DFT results

Crystal & Symmetry & Theory & Result \\
\hline
CePaS4 & I41/amd & DFT (r2SCAN) & number of 5d electrons per cerium atom in filled states 1.8; number of 4f electrons per cerium atom in filled states 1.2; Ce 4f-band center vs. VBM (occupied states) -0.52 eV; number of 6d electrons per protactinium atom in filled states 2.5; number of 5f electrons per protactinium atom in filled states 1.7; Pa 5f-band center vs. VBM (occupied states) -2.63 eV \\
tetragonal TiTaV2Ge2 & P4mm & DFT (r2SCAN) & ΔHf -0.54 eV per atom \\
hexagonal Mn4AuAlC2 & P-6m2 & DFT (r2SCAN) & interband part of Im ε(ω) at a photon energy of 3 eV 14; interband part of Im ε(ω) at a photon energy of 5 eV 11 \\
Li3Mg5SnAs3 & R3m & r²SCAN shifted to the HSE06 gap & theoretical E_onset − Eg 1.57 eV; threshold energy for direct absorption of 10 per micrometer 2.65 eV; absorption coefficient at 589 nm from direct transitions 3.5 per μm; ideal solar cell efficiency for a 0.5 μm thick absorber with direct absorption only 1.3 % \\
rhombohedral La4MgGa2 & R-3m & DFT (r2SCAN) & magnitude of CQ(Ga) 3.75 MHz; highest pure quadrupole resonance frequency of gallium 1.88 MHz \\
triclinic KV2(P2O7)2 & P-1 & r²SCAN+U & V local moment 1.21 μ_B \\
triclinic Mn2MoSe4 & P1 & DFT (r2SCAN) & elastic stiffness C24 -1.7 GPa; elastic stiffness C25 1.6 GPa; elastic stiffness C26 -2.4 GPa; elastic stiffness C34 -1.0 GPa; elastic stiffness C35 -4.4 GPa; elastic stiffness C36 1.3 GPa \\
monoclinic Au2InAl & P21/m & DFT (r2SCAN) & dip position in the reflection spectrum 520 nm; reflectivity at the dip wavelength 71 % \\
rhombohedral Rb3NaPa3Se8 & R-3m & r²SCAN+rVV10 & size of the spin moment per protactinium atom with spin-orbit interaction included 0.86 μ_B; spin contribution to the total magnetic moment with SOC 2.78 μB per formula unit \\
NaMg2TiF8 & Cmmm & hybrid DFT (HSE06) & theoretical Eg 3.35 eV \\
triclinic Li4V2(HPO4)3(PO4) & P1 & r²SCAN+U & theoretical Eg 0.00 eV \\
ZrTiTa2 & F-43m & DFT (r2SCAN) & interband part of Im ε(ω) at a photon energy of 0.5 eV 67; interband part of Im ε(ω) at a photon energy of 0.75 eV 43; interband part of Im ε(ω) at a photon energy of 1 eV 38; interband part of Im ε(ω) at a photon energy of 1.25 eV 28; interband part of Im ε(ω) at a photon energy of 1.5 eV 15; interband part of Im ε(ω) at a photon energy of 2 eV 10 \\
monoclinic Sc2O(TeO3)2 & C2/c & DFT (r2SCAN) & number of 3d electrons per scandium atom in filled states 1.1; Sc 3d-band center vs. VBM (occupied states) -2.99 eV; number of 5s electrons per tellurium atom in filled states 1.4; Te 5s-band center vs. VBM (occupied states) -8.04 eV; number of 5p electrons per tellurium atom in filled states 1.9; Te 5p-band center vs. VBM (occupied states) -4.30 eV \\
rhombohedral Au2SbTe & R-3m & DFT (r2SCAN) & Au 5d PDOS at EF (states/eV/Au atom) 0.16; Sb 5s PDOS at EF (states/eV/Sb atom) 0.049; Sb 5p PDOS at EF (states/eV/Sb atom) 0.66; Te 5s PDOS at EF (states/eV/Te atom) 0.020; Te 5p PDOS at EF (states/eV/Te atom) 0.75 \\
CaVSbO6 & P-31c & DFT (r2SCAN) & principal EFG component Vzz at the Ca site -0.52 ×10²¹ V/m²; asymmetry parameter of the electric field gradient at Ca 0.00; magnitude of CQ(Ca) 0.514 MHz; highest pure quadrupole resonance frequency of calcium 0.110 MHz; principal EFG component Vzz at the V site 0.75 ×10²¹ V/m²; asymmetry parameter of the electric field gradient at V 0.00 \\
PdSbO4 & I41md & DFT (r2SCAN) & size of the spin moment per palladium atom with spin-orbit interaction included 0.65 μ_B; spin contribution to the total magnetic moment with SOC 0.99 μB per formula unit \\